Within DFT-PBEsol, the band of the C-C stretch of CH2 bonded to C and Si (mixed with the C-C stretch of CH3 bonded to C; one mode per cell) at the reacting site after the step O-H* + Si(nPr)(OMe)3 → O-Si(nPr)(OMe)2* + MeOH on α-cristobalite SiO2(101) slab bearing 4.9 single silanols (≡Si-OH) per square nanometer of surface (lateral cell size 1.6 nm²) (remark: the product may have lower forms) is found to have an average length of the bonds undergoing the stretching vibration of 1.533 Å.